Computed values

RPBE ΔSCF on r2SCAN+rVV10 geometries gives a Cl atom (in AlCl2; bonded to Al, and to Ta of the surface) of the adsorbed product of the step AlCl3 → AlCl2* + Cl* on adsorbate-free Ta (110) facet (surface coverage 0.81 nm⁻²) (remark: not checked against measurements; the product may have lower forms) a core-level Cl 2p3/2 binding-energy shift (relative to Cl bonded to Al in gaseous AlCl3, after adding the adsorbate-free surface's work function) of -2.69 eV.

r2SCAN ΔSCF on r2SCAN+rVV10 geometries gives a Cl atom (bonded to Zr of the surface) of reacted SiMe3Cl (split into C3H9Si (on O) and Cl (on Zr)) on fluorinated (001) surface of monoclinic ZrO2 with a bridging F coverage of 7.5 nm⁻² (surface coverage 0.93 nm⁻²) (remark: not checked against measurements; other products may be lower) a core-level Cl 2p3/2 binding-energy shift (relative to Cl bonded to Si in gaseous SiMe3Cl) of -1.88 eV, an initial-state part of the Cl 2p3/2 shift (relative to Cl bonded to Si in gaseous SiMe3Cl) of -0.25 eV and a final-state (screening) part of the Cl 2p3/2 shift (relative to Cl bonded to Si in gaseous SiMe3Cl) of -1.63 eV.

PBEsol ΔSCF on r2SCAN+rVV10 geometries predicts that a Cl atom (bonded to Hf, and to Hf of the surface) of intact adsorbed HfCp2Cl2 on hydroxylated monoclinic HfO2(-111) surface (2.3 terminal OH/nm², 2.3 bridging OH/nm²) (surface coverage 0.76 nm⁻²) (remark: not checked against measurements) has a core-level Cl 2p3/2 binding-energy shift (relative to Cl bonded to Hf in gaseous HfCp2Cl2) of -0.81 eV.

PBEsol ΔSCF on r2SCAN+rVV10 geometries gives a Cl atom (bonded to Si) of intact adsorbed SiMeCl3 on adsorbate-free Ru (0001) facet (surface coverage 0.99 nm⁻²) (remark: not checked against measurements; at best metastable, as a reacted form is lower; the hole is probably overscreened in this small cell; a charge-transfer final state, so the main line may lie higher) a core-level Cl 2p3/2 binding-energy shift (relative to Cl bonded to Si in gaseous SiMeCl3, after adding the adsorbate-free surface's work function) of -0.60 eV.